First-principles data

At the rev-vdW-DF2 level, cyclo[CH2CH2CH2CH2CH2]* on Rh(111) shows a change in zero-point energy upon adsorption of -0.07 eV, a net charge of the adsorbed species by Bader analysis of 0.03 e, an adsorption-induced work function change at a coverage of one adsorbate per 1.01 nm² of -0.68 eV and a highest harmonic wavenumber of the adsorbate of 2995 1/cm.
According to a collision-limit estimate on r²SCAN-D4//PBE0-D3(BJ), the gas-phase reaction MoBr3 → MoBr2 + Br (remark: not checked against measurements) has a log₁₀ of the upper-bound high-pressure-limit rate coefficient in s⁻¹ at 200 °C of -19.5, a log₁₀ of the upper-bound high-pressure-limit rate coefficient in s⁻¹ at 300 °C of -13.1 and a log₁₀ of the upper-bound high-pressure-limit rate coefficient in s⁻¹ at 400 °C of -8.7.
According to ωB97M-V//r²SCAN+rVV10, the reaction Al* + 3 F* + 2 Zn(C2H5)2(g) → AlF(C2H5)2(g) + 2 ZnF(C2H5)(g) at the added Al atom (originally bonded to 5 F) on α-AlF3(01-12) with one added AlF3 unit (1.92 nm² cell) (remark: r2SCAN+rVV10 missed its lab check on which materials etch) has a ΔE_rxn per atom removed (overall reaction) of 4.67 eV.
At the rev-vdW-DF2 level, SiH2OC(CH3)(CHC(CH3)(O))(a) → SiHOC(CH3)(CHC(CH3)(O))(a) + H(a) on cobalt(0001) (remark: not checked against measurements) shows a Δ_rE for separately adsorbed species of -0.16 eV.
According to transition-state theory on HSE06-D3(BJ)//r²SCAN+rVV10, 3-hexyne adsorbed on SiOCH model surface of methylated a-SiO2 (2.8 Si-CH3/nm², 1.4 OH/nm²) (lateral cell area 1.45 nm², under 10 Pa of gas) (remark: not checked against measurements; one patch of a glass that a learned potential made; the slab may have a lower form) has a log10 of the equilibrium fractional coverage by the intact molecule at 250 °C, ignoring reactions of -5.1.
According to CCSD(T)//ωB97X-D3(BJ), the MoClBr3 + Br channel of gas-phase MoClBr4 dissociation (remark: not checked against measurements; some of this molecule's thresholds have a large triples correction) has a bond dissociation energy (BDE) at 0 K of 1.25 eV.
At the HSE06 level, interstitial hydrogen near the interface of a pseudomorphic Si0.5Ge0.5 layer on Si(001) (z = 8.1 Å into Si0.5Ge0.5 from interface 1, at charge +1 1 Ge and 1 Si neighbours, at charge -1 1 Si neighbours) (remark: one site in one model) shows a M_tot (spin) for charge state -1 of 0.00 μ_B, a shortest interatomic distance from the H atom to a bonded neighbour, Si, charge state -1 of 1.613 Å and an IAO atomic charge of H for the defect in charge state -1 of -0.21 e.
According to PBEsol on HSE06 geometries, interstitial Os in diamond cubic Si (space group Fd-3m) (charge +1, spin 1/2, about D2d symmetry, nucleus: Os with 10 Si at 2.45 to 2.75 Å, part of the defect and with the most spin) (remark: transition-metal guests' couplings missed their lab check; sensitive to the k-mesh; much of the isotropic part may be the PAW potential's error; the PAW potential made test molecules' isotropic parts too large; the orbital term is left out, and may be large; the isotropic part lacks core polarization) has an isotropic part of the ¹⁸⁹Os hyperfine tensor of -50.8 MHz.